Computed values

Formula; Symmetry; Functional; Optical constant k of the film at 365 nm; 365 nm refractive index (RI) of the film
terbium zinc antimonide Tb5Zn2Sb; I4/mcm; r2SCAN, with independent particles; 1.99; 2.23
copper manganese oxide CuMn2O5; C2/c; r2SCAN+U with the gap of HSE06, with independent particles; 0.62; 3.31